First-principles data

We ran r2SCAN+rVV10 on the 180° (110) wall between ferroelectric domains of Pca21 orthorhombic HfO$_{2}$ (a twin that exchanges a and b, by the operation (b,-a,-c)) (remark: not checked against measurements) and found that its ΔP across the domain wall with O confined to its cation tetrahedron is 108.0 μC/cm² and its dilation across the domain wall is 7 pm.